According to HISS, a Si vacancy near the interface of SiO2 on relaxed Si0.5Ge0.5(001) (8.9 Å into the Si0.5Ge0.5 from interface 2, at a site bonded to 2 Ge + 2 Si) (remark: one site in one model; not converged with the cell's size; the same calculation in HSE06 missed its lab check) has an effective correlation energy U (charge 0) of 0.63 eV and an effective correlation energy U (charge -1) of 0.11 eV.
At the DFT (r2SCAN) level, C_i near the interface of nitrided SiO2 with polar-face 4H-SiC (0.6 Å into the amorphous SiO2 from interface 2, the C face, (000-1), of 4H-SiC against nitrided SiO2, bonded to 1 C + 3 Si at charge +2, bonded to 1 C + 2 Si at charge -4) (remark: one site in one model; includes a wider rearrangement of the stack; its depth differs with its charge; the same calculation in HSE06 missed its lab check) shows an effective correlation energy U (charge +1) of 0.08 eV.
According to HISS, an O vacancy near the interface of orthorhombic HfO2(100) on amorphous SiO2 (3.0 Å into the orthorhombic HfO2 from interface 1, at a site bonded to 4 Hf) (remark: one site in one model; the same calculation in HSE06 missed its lab check) has an effective correlation energy U (charge +1) of 0.12 eV, an effective correlation energy U (charge 0) of 1.38 eV and an effective correlation energy U (charge -1) of -0.12 eV.
According to hybrid DFT (HSE06), interstitial H near the interface of SiO2 on Si0.75Ge0.25(110) strained to Si (2.2-Å depth in Si0.75Ge0.25 relative to interface 1, 2 Si first neighbours at q = +1 versus 1 at q = -1) (remark: one site in one model; this method missed its lab check) has an effective correlation energy U (charge 0) of 0.33 eV.
According to DFT (r2SCAN), an Al vacancy near the interface of SiO2 on the polar faces of Al0.25Ga0.75N (5.9 Å into the Al0.25Ga0.75N from interface 1, the metal face, (0001), of Al0.25Ga0.75N against SiO2, at a site bonded to 4 N) (remark: one site in one model; a broken-symmetry spin state; the same calculation in HSE06 missed its lab check) has an effective correlation energy U (charge 0) of 0.50 eV.
According to hybrid DFT (HSE06), O_i near the a-SiO2/a-InGaZnO4 interface (4.7 Å inside amorphous InGaZnO4 from interface 1, coordinated by 1 In, 1 O and 1 Zn in the +2 charge state and by 1 Ga, 1 In and 1 Zn in the -2 state) (remark: one site in one model; not converged with the cell's size; this method missed its lab check) has an effective correlation energy U (charge -1) of -1.25 eV.
At the hybrid DFT (HSE06) level, N_O defect near the interface between amorphous Al2O3 and the amorphous InGaZnO4 beneath it (distance to interface 2 = 0.6 Å, in a-InGaZnO4, nearest neighbors 1 × Al, 1 × Ga, 1 × In) (remark: one site in one model; not converged with the cell's size; this method missed its lab check) shows an effective correlation energy U (charge 0) of 0.11 eV.
At the hybrid DFT (HSE06) level, interstitial O in loosely packed, low-density amorphous InGaZnO4 (5.53 g/cm³) (at a site where it rests at charge 0 as a peroxide ion, with O bonded to Zn at 1.89 Å, In at 2.10 Å, and O bonded to Ga at 1.88 Å, Zn at 2.13 Å) (remark: a learned potential made the glass; not checked against measurements, and a related check on crystals missed; a single hole may be bound too weakly; one site in one model) shows an effective correlation energy U of -0.36 eV.
At the hybrid DFT (HSE06) level, In-for-P substitution near the interface of Al2O3 with In-terminated InP(001) (4.7 Å into the InP from interface 2, the lower cation-terminated (001) face of InP against Al2O3, at a site bonded to 4 In) (remark: one site in one model; includes a wider rearrangement of the stack; not converged with the cell's size; this method missed its lab check) shows an effective correlation energy U (charge +3) of 0.12 eV and an effective correlation energy U (charge +2) of 0.16 eV.
At the HISS level, the molecular O2 interstitial defect in amorphous InGaO (In/Ga = 1/5) (averaged over sites neighbouring voids) (remark: a learned potential made the glass; not checked against measurements, and a related check on crystals missed) shows an effective correlation energy U of 0.45 eV.
At the hybrid DFT (HSE06) level, a Ga vacancy near the interface of SiO2 on the polar faces of GaN (0.6 Å into the GaN from interface 1, the Ga face, (0001), of GaN against SiO2, at a site bonded to 3 N + 1 O) (remark: one site in one model; a nearby site is lower; a lower state of another sort isn't counted; includes a wider rearrangement of the stack; the carrier is trapped on other atoms nearby; this method missed its lab check) shows an effective correlation energy U (charge 0) of -0.09 eV and an effective correlation energy U (charge -1) of -0.91 eV.
According to HISS, interstitial O near the interface of SiO2 on Si(001) (model 2) (5.7 Å into the amorphous SiO2 from interface 2, bonded to 1 O + 1 Si at charge 0, bonded to 2 Si at charge -2) (remark: one site in one model; the same calculation in HSE06 missed its lab check) has an effective correlation energy U (charge -1) of -0.48 eV.
According to TASK, N on O's site near the interface of Al2O3 on GaN(0001) (4.6 Å into the amorphous Al2O3 from interface 2, the N face, (000-1), of GaN against Al2O3, at a site bonded to 3 Al) (remark: one site in one model; the same calculation in HSE06 missed its lab check) has an effective correlation energy U (charge 0) of 0.45 eV.
According to TASK, interstitial H near the interface of amorphous Al2O3 on monolayer MoS2 (0.4 Å into the monolayer MoS2 from interface 2, bonded to 1 O at charge +1, bonded to 1 Al at charge -1) (remark: one site in one model; not converged with the cell's size; its depth differs with its charge; the same calculation in HSE06 missed its lab check) has an effective correlation energy U (charge 0) of -3.40 eV.
At the HISS level, interstitial O near the interface of HfO2 on Ge(001) (5.9 Å into the amorphous HfO2 from interface 1, the upper (001) face of Ge against HfO2, bonded to 3 Hf + 1 O at charge 0, bonded to 3 Hf at charge -2) (remark: one site in one model; includes a wider rearrangement of the stack; the defect moves or rebonds away from this site; its depth differs with its charge; the same calculation in HSE06 missed its lab check) shows an effective correlation energy U (charge -1) of -1.89 eV.
According to TASK, interstitially incorporated Ge close to where the HfO2/SiO2 stack meets a strained Si0.75Ge0.25(001) layer pseudomorphic to Si (1.4 Å into the amorphous SiO2 from interface 4, the lower (001) face of Si0.75Ge0.25 against SiO2, bonded to 3 O at charge +2, bonded to 1 H + 1 O + 2 Si at charge 0) (remark: one site in one model; the defect moves or rebonds away from this site; not converged with the cell's size; its depth differs with its charge; the same calculation in HSE06 missed its lab check) has an effective correlation energy U (charge +1) of -2.04 eV.
At the HISS level, O_i near the a-Al2O3/a-SiO2 interface (0.1 Å from interface 2 in a-SiO2, coordinated by 1 Al and 1 O in the +1 charge state and by 3 Al in the -2 charge state) (remark: one site in one model; the same calculation in HSE06 missed its lab check) shows an effective correlation energy U (charge -1) of -1.09 eV.
At the hybrid DFT (HSE06) level, the arsenic vacancy near the interface between HfO2 and Ga-terminated GaAs(001) (4.7 Å deep in GaAs, measured from interface 1 (upper cation-terminated (001) face of GaAs against HfO2), 4 Ga neighbours) (remark: one site in one model; the defect moves or rebonds away from this site; not converged with the cell's size; this method missed its lab check) shows an effective correlation energy U (charge -1) of 0.58 eV and an effective correlation energy U (charge -2) of -0.42 eV.
At the HISS level, interstitial O near the interface of Al2O3 on cation-terminated In0.5Ga0.5As(001) (0.7 Å into the In0.5Ga0.5As from interface 2, the lower cation-terminated (001) face of In0.5Ga0.5As against Al2O3, bonded to 1 As + 1 In at charge +2, bonded to 1 Al + 1 Ga + 1 In at charge -2) (remark: one site in one model; the same calculation in HSE06 missed its lab check) shows an effective correlation energy U (charge +1) of 0.04 eV.
At the TASK level, missing O atom near the interface of amorphous ZrO2 with amorphous SiO2 (at a depth of 5.7 Å in amorphous ZrO2 from interface 2, 3-fold coordinated by Zr) (remark: one site in one model; a lower structure may be missing; the same calculation in HSE06 missed its lab check) shows an effective correlation energy U (charge +1) of 0.07 eV.
At the hybrid DFT (HSE06) level, In_Al defect near the interface between amorphous Al2O3 and the amorphous InGa3Zn2O8 beneath it (at a depth of 2.3 Å in amorphous Al2O3 from interface 2, 4-fold coordinated by O) (remark: one site in one model; involves a charge at which the stack's own anions bond to each other; this method missed its lab check) shows an effective correlation energy U (charge +1) of -0.28 eV.
At the DFT (r2SCAN) level, O_i near the a-HfO2/a-In2O3 interface (6.8 Å from interface 1 in a-In2O3, coordinated by 1 In and 2 O in the +2 charge state and by 4 In in the -2 charge state) (remark: one site in one model; the defect moves or rebonds away from this site; its depth differs with its charge; the same calculation in HSE06 missed its lab check) shows an effective correlation energy U (charge +1) of -0.41 eV.
At the DFT (r2SCAN) level, an N vacancy near the interface of pseudomorphic Al0.5Ga0.5N on GaN(0001) (6.1 Å into the Al0.5Ga0.5N from interface 1, the Ga face, (0001), of GaN against Al0.5Ga0.5N, at a site bonded to 2 Al + 2 Ga) (remark: one site in one model; the same calculation in HSE06 missed its lab check) shows an effective correlation energy U (charge +2) of 0.01 eV, an effective correlation energy U (charge +1) of 2.65 eV and an effective correlation energy U (charge 0) of 0.39 eV.
At the hybrid DFT (HSE06) level, an interstitial H atom near the interface of a SiO2 layer on Ge(001) (0.4 Å from interface 2 in a-SiO2, bonded to 1 O for q = +1 and to 1 O for q = -1) (remark: one site in one model; includes a wider rearrangement of the stack; its rebonding leaves an atom further out short of a bond; the H stays a proton, with its electrons on the stack's own atoms; its depth differs with its charge; this method missed its lab check) shows an effective correlation energy U (charge 0) of -0.87 eV.